Computed values

Compound	Space group	Method	Result
LiNp$_2$F$_8$	No. 12	r2SCAN	nearest neighbours (Li–F) 1.96 Å; nearest neighbours (Np–F) 2.29 Å
Cs$_3$Rb$_2$CuSb$_2$	No. 166	r2SCAN+rVV10	electron mass (in the ab plane) 0.24 m_e; electron mass (along c) 0.25 m_e
BaAgCu$_2$Cl$_6$	No. 2	r2SCAN+U+rVV10	resistivity times mean free path along worst axis 380 ×10⁻¹⁶ Ω m²; spin polarisation of current -100 %
Na$_4$Pt$_3$	No. 191	r2SCAN	mean Bader charge (Na) 0.76 e; mean Bader charge (Pt) -1.01 e